First-principles data

formula; space group; system; functional; remark; result
interstitially incorporated Ru in amorphous HfO2; -; 0 charge state, average over supercells; DFT-r2SCAN; "not checked against measurements; a learned potential made the glass; a lower path may be missing"; overall barrier to travel 10 Å from the most stable position 3.17 eV
V_O with 2 added H near the a-Al2O3/a-InGa3Zn2O8 interface; -; depth in a-InGa3Zn2O8 = 1.1 Å, relative to interface 1; DFT-r2SCAN; "one site in one model; a lower structure may be missing; the passivant doesn't stay bonded at the defect; includes a wider rearrangement of the stack; not checked against measurements"; "BE (positive if bound) vs. 2 separate interstitial H 5.5 Å into a-InGa3Zn2O8, E_F set at the a-InGa3Zn2O8 VBM -1.41 eV; binding energy of 2 H atoms relative to separate interstitials 5.5 Å into amorphous InGa3Zn2O8 (positive if bound), Fermi level in the middle of the amorphous InGa3Zn2O8 band gap -1.41 eV"
4H-SiC(0001) that is otherwise covered with H; -; reaction SiCl3CH3(g) → SiCl2CH3* + Cl* (dissociative adsorption) at two neighbouring top atoms (bare Si and bare Si), A = 0.98 nm² per surface cell; r2SCAN+rVV10; -; q_Bader of the reacting Cl atom at the TS -0.79 e
B substitutional at the Sn site of freestanding single-layer 1T-SnS2; -; -; dielectric-dependent range-separated hybrid r2SCAN; "one charge is never the lowest in HSE06 (negative U); such values missed their lab check"; "trap level E_t − E_v (0/+) 2.29 eV; trap depth E_c − E_t (0/+) 1.30 eV; vacuum-aligned ε(+1/0) -5.74 eV; trap level E_t − E_v (-/0) 2.05 eV; trap depth E_c − E_t (-/0) 1.53 eV; vacuum-aligned ε(0/-1) -5.97 eV"
α-cristobalite SiO2(101) surface with 4.9 single silanol groups per nm²; -; "N atom (in C12H34HfN4; bonded to H, 2 C and Hf; donating an H bond to O; N-C 1.48 Å, N-Hf 2.30 Å) of reacted Hf(NEtMe)4 (turned into C12H34HfN4 (with H2 from the slab, on O)), coverage = 0.61/nm2"; PBEsol ΔSCF on r2SCAN+rVV10 geometries; "its lab check passed, but had no case like this; other products may be lower"; E_B(N 1s) (adsorbate-free surface E_vac = 0, calibrated to one experimental line) 405.11 eV
gas-phase reaction LaCl2(OiPr) → LaCl2 + OiPr; -; -; CCSD(T)//PBE0-D3(BJ); not checked against measurements; bond dissociation enthalpy at 298 K 498.1 kJ mol⁻¹
Ir; Fm-3m; in uniaxial strain normal to (100), lateral lattice held; DFT-r2SCAN; past the first instability in r2SCAN; "minimum acoustic wave modulus ρv_min² (12% strain in tension) 104.4 GPa; minimum acoustic wave modulus ρv_min² (18% strain in tension) 31.7 GPa"
amorphous InGaZnO4 of low density (5.24 g/cm³); -; "O atom (bonded to 1 In, 1 Ga and 1 Zn; 2.72 Å from the defect) at interstitial H (charge -1; as a hydroxyl; nearest metals Zn at 2.5 Å, In at 2.7 Å, In at 2.7 Å, Zn at 3.1 Å and In at 3.3 Å)"; HSE06 on r2SCAN geometries; "such values missed their lab check; a learned potential made the glass; it may ionize in a larger cell; metals trap two of the electrons, and in HSE06 such forms are almost never as stable as charge +1; includes a lasting rearrangement of the glass"; ¹⁷O quadrupolar coupling constant C_Q -5.42 MHz
rutile-phase TiO2 containing 2 Al in place of Ti and 1 vacant O site per 8 formula units; -; lowest-energy configuration found, (110) film under -1% biaxial strain, space group Cm, ideal rutile axes with a ≤ b, single domain at 0 K and constant strain; DFT (LDA); "the same calculation in r2SCAN+rVV10 missed its lab check; undoped rutile TiO2 comes out much too soft"; "out-of-plane ε_r between E = −1 and +1 MV/cm 29.7; induced polarization along the film normal at E = 1 MV/cm (stiffer bias polarity) 2.39 μC/cm2; energy-storage density W at 1 MV/cm normal to the film in the stiffer sense 1.17 J/cm³"
Cr(CO)6 adsorbed on the clean, buckled-dimer Ge(100)-p(2×2) surface; -; undissociated, 0.78 molecules/nm²; r2SCAN+rVV10; -; minimum non-bonding separation of adsorbate O from surface Ge 3.34 angstrom
hydroxyl-covered (0001) face of alpha-Al2O3 with 15.3 bridged OH groups/nm²; -; band of the Si-N stretch of N bonded to two C and Si (one mode per cell) at the reacting site after the step O-H* + SiMe2(NMe2)2 → O-SiMe2(NMe2)* + HNMe2, in-plane cell area of 1.4 nm²; DFT-PBEsol; "not checked against measurements; the product may have lower forms; rough, from few k-points"; IR intensity per cell summed over both in-plane directions 1.3 km/mol
clean (110) surface of molybdenum; -; "Cl atom (in ClSi; bonded to Si; one of 2 alike) of reacted Si2Cl6 (split into 2 × ClSi (on Mo) and 4 × Cl (on Mo)), coverage = 0.89/nm2"; PBEsol ΔSCF on r2SCAN+rVV10 geometries; "its lab check passed, but had no case like this; other products may be lower"; Cl 2p3/2 binding energy (referenced to the Fermi level, calibrated to one measured line) 199.03 eV
O at an interstitial site in a-In2O3; -; at a site where it rests at charge 0 as a peroxide ion, with O bonded to In at 2.23 Å, In at 2.31 Å, In at 2.49 Å, and O bonded to In at 2.16 Å, In at 2.43 Å, Fermi level at the conduction band minimum, against ½O2; HISS; "a learned potential made the glass; not checked against measurements, and a related check on crystals missed; one site in one model"; "ΔE_f (charge 0) 1.05 eV; ΔE_f (charge -2) -0.88 eV"
bare Ru(0001); -; "reaction HfCp(NMe2)3 → C11H22HfN3* + H* (by C-H scission; HfCp(NMe2)3 = (cyclopentadienyl)tris(dimethylamido)hafnium) at a full inhibitor layer of isopropanol (bound by iPrOH → C3H7O* + ½ H2; 3.8 per nm²), less one molecule per cell,, 1.57 nm² cell"; r2SCAN+rVV10; "an unconfirmed saddle; the inhibitors move aside, over an unknown barrier"; "Bader partial charge on the reacting C atom in the transition-state structure -0.28 e; Bader partial charge on the reacting H atom in the transition-state structure -0.03 e"
gas-phase reaction MoOF4 + Si(OH)3(Si(OH)3) → MoO(Si(OH)3)F3 + SiF(OH)3; -; "second reactant: a molecular model of an oxygen vacancy, which is an Si-Si bond; surface modeled: silica"; ωB97X-D3(BJ) (ωB97X-V for some structures); another of the model's groups binds in the highest saddle, which may lie too low; "Δ‡S at 298 K and 1 bar (singlet PES, referenced to separated reactants) -203.5 J/(mol K); zero-point energy of the singlet transition state relative to the separated reactants 6.6 kJ mol⁻¹"
isolated HfO2(111) slab of 5 cation planes constructed from the rhombohedral R3 phase; -; indexed on a 5.1 × 5.1 × 5.1 Å cell, with 2 H2O taken up on each face per 44 Å² cell, faces named by its polarization as cut; r2SCAN+rVV10; "this method missed its lab check; the film left that phase as it relaxed, and what it became depends on the search; rough, as the bare film leaves this phase"; mean H2O uptake energy per molecule, relative to the adsorbate-free film (negative if downhill) -1.487 eV